| crystal | space group | case | functional | result |
|---|---|---|---|---|
| Ga4N3As | Pm | neutral vacancy on the N sublattice (V(N)) (site 3 of 3), cell size N_atoms = 32 | HSE06 | calculated gap between filled and empty levels 0.000 eV |
| Mg2CdSe3 | Cc | Se-site As (As(Se)) (site 3 of 3), 16.7% As substitution | optB88-vdW | calculated gap between filled and empty levels 0.000 eV |
| Al6C3N2 | R-3m | - | r²SCAN+rVV10 | calculated gap between filled and empty levels 0.000 eV |
| Li12Cu3Se2Br13 | P1 | near pair | HSE06 | calculated gap between filled and empty levels 1.934 eV |
| FeVP2O8F2 | P-1 | neutral vacancy on the F sublattice (v(F)), cell size N_atoms = 28 | HSE06 | calculated gap between filled and empty levels 2.207 eV; net spin moment of the cell 11 μB; largest spin moment on one atom 4.305 μB |
| AuGa5Te8 | C2 | Te-site Sb (Sb(Te)) (site 2 of 4), on 1 of 16 sublattice sites | HSE06 | calculated gap between filled and empty levels 0.000 eV |
| Ba2HfTe4 | P21/m | Hf-site vanadium, on 1 of 4 sublattice sites | HSE06 | calculated gap between filled and empty levels 1.511 eV; net spin moment of the cell 1 μB; largest spin moment on one atom 1.375 μB |
| Ga4Al2P3Sb3 | Pm | - | r2SCAN | calculated gap between filled and empty levels 0.068 eV |
| Ag3Hg2In3Te8 | P-4 | - | PBEsol+D3 | calculated gap between filled and empty levels 0.069 eV |
| In3Al3P5Sb | Pm | In-site Pb (Pb(In)) (next to 4 P), on 1 of 6 sublattice sites | PBEsol | calculated gap between filled and empty levels 0.000 eV |
| HfSn3S7Se | Cm | neutral vacancy on the Sn sublattice (V(Sn)) (next to 4 S and 2 Se), cell size N_atoms = 24 | r²SCAN+D3(BJ)-ATM | calculated gap between filled and empty levels 0.086 eV |
| scheelite-type YVO4 | I41/a | La substituting for V, 1 in 4 | HSE06 | calculated gap between filled and empty levels 2.409 eV; net spin moment of the cell 2 μB; largest spin moment on one atom 0.727 μB |
| Cd2Hg2SeTe3 | P-4m2 | Al substituting for Hg, 12.5% Al | r²SCAN+D4+SOC | calculated gap between filled and empty levels 0.000 eV |
| Rb3FeO3 | C2/m | Fe-site Co (Co(Fe)), on 1 of 6 sublattice sites | LDA | calculated gap between filled and empty levels 0.249 eV |
| Cs3RbHg2Sn2 | Pm | neutral vacancy on the Sn sublattice (V(Sn)) (site 1 of 2), cell size N_atoms = 32 | PBEsol | calculated gap between filled and empty levels 0.000 eV |
| MgHg3Zn2Te6 | P3m1 | neutral native Hg interstitial (Hg(i)), cell size N_atoms = 36 | PBEsol | calculated gap between filled and empty levels 0.131 eV |